* monoclinic Co8Pt3 (space group C2/m): r2SCAN Bader volume averaged over Co sites 10.4 Å³, Bader volume averaged over Pt sites 17.1 Å³
* triclinic C18H18N4NiO6 (space group P-1): r2SCAN+rVV10 Bader volume averaged over N sites 13.1 Å³, Bader volume averaged over H sites 4.9 Å³, Bader volume averaged over Ni sites 8.8 Å³, Bader volume averaged over C sites 10.1 Å³, Bader volume averaged over O sites 15.5 Å³
* NiSiF6 (space group R-3): r2SCAN+U Bader volume averaged over Ni sites 8.7 Å³, Bader volume averaged over Si sites 2.3 Å³, Bader volume averaged over F sites 12.5 Å³
* trigonal Ta2VO6 (space group P-31m): r2SCAN+U Bader volume averaged over Ta sites 9.0 Å³, Bader volume averaged over V sites 10.8 Å³, Bader volume averaged over O sites 12.9 Å³
* monoclinic C8H8OS (space group P21/c): r2SCAN+rVV10 Bader volume averaged over C sites 10.3 Å³, Bader volume averaged over H sites 5.9 Å³, Bader volume averaged over O sites 16.5 Å³, Bader volume averaged over S sites 26.5 Å³
* trigonal Cs3Ag2HgCl9 (space group P-3m1): r2SCAN+rVV10 Bader volume averaged over Cs sites 35.6 Å³, Bader volume averaged over Ag sites 15.9 Å³, Bader volume averaged over Hg sites 18.6 Å³, Bader volume averaged over Cl sites 28.2 Å³
* monoclinic Sc4Fe2Ga5 (space group P2/m): r2SCAN Bader volume averaged over Sc sites 11.6 Å³, Bader volume averaged over Fe sites 17.8 Å³, Bader volume averaged over Ga sites 22.2 Å³
* orthorhombic Sr2MnGaO5 (space group Fmmm): r2SCAN+U Bader volume averaged over Sr sites 15.7 Å³, Bader volume averaged over Mn sites 8.1 Å³, Bader volume averaged over Ga sites 9.9 Å³, Bader volume averaged over O sites 14.2 Å³
* orthorhombic AgCuSnSe4 (space group Imma): r2SCAN Bader volume averaged over Ag sites 23.1 Å³, Bader volume averaged over Cu sites 11.9 Å³, Bader volume averaged over Sn sites 17.4 Å³, Bader volume averaged over Se sites 28.0 Å³
* monoclinic C3H8ClNO4 (space group P21/c): r2SCAN+rVV10 Bader volume averaged over C sites 9.8 Å³, Bader volume averaged over H sites 4.7 Å³, Bader volume averaged over O sites 16.2 Å³, Bader volume averaged over N sites 12.4 Å³, Bader volume averaged over Cl sites 5.4 Å³
* trigonal W(PO4)2 (space group P-3m1): r2SCAN+rVV10 Bader volume averaged over W sites 8.4 Å³, Bader volume averaged over P sites 2.7 Å³, Bader volume averaged over O sites 14.4 Å³
* tetragonal Cs4KAt5 (space group I4/mmm): r2SCAN+rVV10 Bader volume averaged over Cs sites 42.5 Å³, Bader volume averaged over K sites 26.6 Å³, Bader volume averaged over At sites 71.3 Å³
* hexagonal HfCoAl (space group P-62m): r2SCAN Bader volume averaged over Hf sites 14.2 Å³, Bader volume averaged over Co sites 21.7 Å³, Bader volume averaged over Al sites 10.1 Å³
* hexagonal Ho(OH)3: r2SCAN Bader volume averaged over Ho sites 12.2 Å³, Bader volume averaged over O sites 12.8 Å³, Bader volume averaged over H sites 2.7 Å³
* monoclinic Mg2AgZn2 (space group C2/c): r2SCAN Bader volume averaged over Mg sites 6.7 Å³, Bader volume averaged over Ag sites 28.3 Å³, Bader volume averaged over Zn sites 22.8 Å³
* La2Ag3ZnIn4 (space group P-4m2): r2SCAN Bader volume averaged over La sites 25.3 Å³, Bader volume averaged over Ag sites 24.4 Å³, Bader volume averaged over Zn sites 19.6 Å³, Bader volume averaged over In sites 24.5 Å³